{"formula": "ZnCu2Br4", "sg": "I-42m", "xc": "r2SCAN meta-GGA", "E_form [eV atom⁻¹]": -0.74}
{"formula": "La2SbSe", "sg": "R-3m", "case": "lattice fixed to that of La2AsSe", "xc": "DFT (PBEsol)", "ρλ perpendicular to the c-axis [10⁻¹⁶ Ω m²]": 21.38, "ρλ along the c-axis [10⁻¹⁶ Ω m²]": 17.96}
{"formula": "PdCoV6", "sg": "Pm-3", "xc": "r2SCAN meta-GGA", "electron-phonon coupling strength λ": 1.114, "electronic mean free path at T = 300 K [nm]": 1.718}
{"formula": "BiBaLi", "sg": "P6_3/mmc", "xc": "PET-MAD-S 1.6 (machine-learned potential)", "lowest Γ-point phonon frequency excluding acoustic modes (imaginary reported as negative) [cm-1]": 54.61}
{"formula": "KC2O2", "sg": "C2/m", "xc": "DFT (PBEsol)", "lowest Γ-point phonon frequency excluding acoustic modes (imaginary reported as negative) [cm-1]": 64.52, "mean electronic dielectric constant ε_∞": 2.509, "n_avg (long-wavelength limit, mean over directions)": 1.584}
{"formula": "Ga3AlBa2O8", "sg": "P1", "xc": "DFT (PBEsol)", "volumetric mass density [g/cm^3]": 4.910, "average nearest-neighbor distance [Å]": 1.930, "unit-cell parameter a [Å]": 5.284, "b-axis length [Å]": 5.312, "unit cell dimension c [Å]": 8.855, "average bond length from Al to its 4 closest atoms [Å]": 1.768}
{"formula": "MnCo5Pt2", "sg": "I4/mmm", "xc": "HSE06 hybrid DFT", "magnetic moment per atom [μB/atom]": 1.86}
{"formula": "germanium disulfide", "sg": "Pna2_1", "case": "lattice fixed to that of SiS2", "xc": "HSE06 hybrid DFT", "calculated bandgap energy [eV]": 3.36, "observed": "unstrained GeS2 (amorphous): optical gap = 3.15 eV"}
{"formula": "Fe3Mo", "sg": "I4/mmm", "xc": "r2SCAN meta-GGA", "remark": "doubtful: it relaxed to a cell whose proportions differ from the given one's by over 8%", "lowest Γ-point phonon frequency excluding acoustic modes (imaginary reported as negative) [cm-1]": 154.2}
{"formula": "Al2CuSe3I", "sg": "Cm", "xc": "v2-sregTM", "direction-averaged hole mass m_h (harmonic mean) [m_e]": 1.117}
{"formula": "HfTaNbMo3", "sg": "Cmm2", "xc": "r2SCAN meta-GGA", "bulk resistivity at room temperature [uOhm cm]": 15.7}
{"formula": "In3TlFr2Cl6", "sg": "Amm2", "xc": "DFT (PBEsol)", "mean electronic dielectric constant ε_∞": 3.979, "n_avg (long-wavelength limit, mean over directions)": 1.995}
{"formula": "Al4Se3S3", "sg": "P1", "xc": "HSE06 hybrid DFT", "calculated bandgap energy [eV]": 3.17}
{"formula": "Ta4Ti4SiGe3", "sg": "Amm2", "case": "under biaxial strain of +1.2% in the (100) plane", "xc": "HSE03", "V/N [Å³/atom]": 17.2}
{"formula": "Zn6SSe2Te3", "sg": "P3m1", "xc": "Stillinger-Weber (force field)", "G_H [GPa]": 33.63, "Young's modulus E in the Hill approximation [GPa]": 88.90, "C11 [GPa]": 146.1, "C12 [GPa]": 71.23, "C13 [GPa]": 51.63, "C33 [GPa]": 117.3}
{"formula": "YGe2", "sg": "P21/m", "xc": "r2SCAN+SOC", "remark": "doubtful", "mean density of states in a window of roughly ±0.4 eV centred on E_F [states/eV per atom]": 0.363}